Relaxed structures from a DFT study of NiCp2 adsorbed on bare Ge(100), with buckled dimers (p(2×2))

They can include metastable forms and reference structures, such as a clean host or a free molecule. Learned potentials proposed many of the starting structures, and made any amorphous part.

A slab (C10Ge56H26Ni), relaxed in r2SCAN+rVV10 with the first 32 atoms held:
93
Lattice="11.3135 0 0 0 11.3135 0 0 0 31" pbc="T T F"
H 3.683 0.842 5.007
H 9.322 0.855 5
H 4.815 1.974 5.007
H 10.459 1.992 5
H 0.855 3.665 5
H 6.498 3.683 5.007
H 1.992 4.802 5
H 7.63 4.815 5.007
H 3.665 6.511 5
H 9.34 6.498 5.007
H 4.802 7.649 5
H 10.472 7.63 5.007
H 0.842 9.34 5.007
H 6.511 9.322 5
H 1.974 10.472 5.007
H 7.649 10.459 5
Ge 2.828 0 5.938
Ge 8.485 0 5.938
Ge 0 2.828 5.938
Ge 5.657 2.828 5.938
Ge 2.828 5.657 5.938
Ge 8.485 5.657 5.938
Ge 0 8.485 5.938
Ge 5.657 8.485 5.938
Ge 1.414 1.414 7.353
Ge 7.071 1.414 7.353
Ge 4.243 4.243 7.353
Ge 9.899 4.243 7.353
Ge 1.414 7.071 7.353
Ge 7.071 7.071 7.353
Ge 4.243 9.899 7.353
Ge 9.899 9.899 7.353
Ge 11.308 0.01 8.763
Ge 8.525 2.786 8.761
Ge 2.781 2.879 8.755
Ge 0.001 5.654 8.766
Ge 5.639 5.664 8.762
Ge 2.869 8.451 8.762
Ge 8.446 8.527 8.76
Ge 5.679 11.29 8.752
Ge 4.223 1.419 10.044
Ge 7.09 4.227 10.084
Ge 9.87 7.099 10.098
Ge 1.418 9.866 10.097
Ge 9.919 1.391 10.259
Ge 1.397 4.272 10.262
Ge 4.266 7.065 10.259
Ge 7.062 9.916 10.266
Ge 2.841 0.008 11.442
Ge 5.653 2.784 11.434
Ge 8.484 5.639 11.475
Ge 0.024 8.457 11.495
Ge 11.283 2.857 11.706
Ge 2.805 5.708 11.712
Ge 5.688 8.469 11.729
Ge 8.52 11.285 11.73
Ge 1.511 1.414 12.998
Ge 7.15 1.571 13.045
Ge 4.296 4.178 12.951
Ge 9.781 4.306 13.033
Ge 4.096 9.858 13.036
Ge 7.289 7.138 13.1
Ge 1.374 7.193 13.09
Ge 9.879 9.705 13.095
Ge 6.439 4.984 13.815
Ge 0.709 10.578 13.829
Ge 5.082 0.604 13.875
H 1.38 4.158 14.285
Ge 10.763 6.201 14.276
Ge 3.347 2.378 14.358
Ge 8.1 3.285 14.617
Ge 2.402 8.906 14.639
Ge 8.973 8.026 14.768
C 1.423 4.508 15.31
H 3.538 5.239 15.408
C 2.575 5.117 15.893
C 0.216 5.169 15.904
H 10.684 4.537 16.187
Ni 2.455 3.134 16.351
H 2.647 0.313 16.53
C 2.112 6.042 16.92
C 0.759 6.059 16.943
C 2.489 1.211 17.11
H 0.267 1.433 17.103
C 1.233 1.783 17.433
H 2.768 6.635 17.542
H 0.141 6.637 17.618
H 4.585 1.789 17.705
C 3.526 1.99 17.753
C 1.49 2.946 18.204
C 2.901 3.048 18.432
H 0.749 3.643 18.566
H 3.393 3.835 18.981
